formula; symmetry; case; theory; remark; result
AlEt3 adsorbed on bare GaN(10-10); -; coverage 1.01 per nm², intact; ωB97M-V//r²SCAN+rVV10; "not checked against measurements; counts from the monomer, though the vapour can be largely dimers; at best metastable, as a reacted form is lower in r2SCAN+rVV10"; ΔE_ads (negative means binding) -2.96 eV
tungsten (W); Pm-3n; Sc diffusion via vacancies, on W's site, paired with a vacancy of W; PBEsol on r²SCAN geometries; not checked against measurements; "Em along [010] 3.49 eV; upper bound on the migration barrier for three-dimensional diffusion 3.56 eV; maximum saddle-point energy of the dopant-moving jumps, with the lowest dopant–vacancy pair as zero 3.49 eV; binding energy of the solute–vacancy pair (positive values mean binding) 0.70 eV"
Zn-Hf co-doped wurtzite AlN with 16.7% Zn and 16.7% Hf on the cation sites; -; (0001) film at 0% biaxial strain, one quasi-random Al32Zn8Hf8N48 cell, uniform polarization reversal through the layered hexagonal structure; HSE06 on r²SCAN+rVV10 geometries; -; theoretical energy band gap (at the transition state) 2.16 eV
4H-silicon carbide; -; Ga_{Si}-P_{Si}, 4H polytype, charge 0, Cs symmetry; PBEsol at r²SCAN's lattice; -; average distance between the defect P atom and 4 neighboring C atoms 1.813 Å